{"compound": "[Si(C6H4O2)(OH)3]⁻ = [SiO(C6H4O2)(OH)2]²⁻ + H⁺ (aqueous)", "system": "ligand, in any protonation state: catecholate", "method": "LC-ωPBE-D3(BJ)/SMD//B3LYP-D4 with no outer waters and a literature proton hydration energy", "remark": "the same calculation in ωB97M-V/SMD missed its lab check; the method's mean absolute error on like measurements is 4.1 log units", "acid dissociation constant (pKa) at 25 °C": 23.3}
{"compound": "acid dissociation [Ta(H3SiO4)(OH)4(H2O)] ⇌ [TaO(H3SiO4)(OH)3(H2O)]⁻ + H⁺ in water", "system": "ligand, in any protonation state: silicate", "method": "r²SCAN-D4/SMD//B3LYP-D4 with no outer waters and a literature proton hydration energy", "remark": "the same calculation in ωB97M-V/SMD missed its lab check; the method's mean absolute error on like measurements is 4.0 log units", "acid dissociation constant (pKa) at 25 °C": 6.2}
{"compound": "aqueous acid–base equilibrium [Ce(SO4)2(H2O)5] ⇌ [Ce(SO4)2(OH)(H2O)3]⁻ + H⁺ + H2O", "system": "ligand, in any protonation state: sulfate", "method": "ωB97M-V/SMD//B3LYP-D4 with 12 explicit outer waters", "remark": "this method missed its lab check; the method's mean absolute error on like measurements is 1.6 log units", "acid dissociation constant (pKa) at 25 °C": 2.4, "ΔrG° at 25 °C [kJ mol⁻¹]": 13.9}
{"compound": "acid dissociation [Ru(C6H5O7)(H2O)3] ⇌ [Ru(C6H5O7)(OH)(H2O)2]⁻ + H⁺ in water", "system": "ligand, in any protonation state: citrate", "method": "ωB97M-V/SMD//B3LYP-D4 with no outer waters and a literature proton hydration energy", "remark": "this method missed its lab check; the method's mean absolute error on like measurements is 4.1 log units", "acid dissociation constant (pKa) at 25 °C": 3.7, "ΔrG° at 25 °C [kJ mol⁻¹]": 21.2}